Calculated properties

compound; symmetry; functional; result
KAgO2; Cmcm; r²SCAN; "mean electronic relative permittivity 3.937; long-wavelength refractive index (mean over directions) 1.984"
Li2MgZnH6; R3; r²SCAN+D3(BJ); "mean electronic relative permittivity 4.376; long-wavelength refractive index (mean over directions) 2.092; birefringence (extraordinary less ordinary index) 0.030"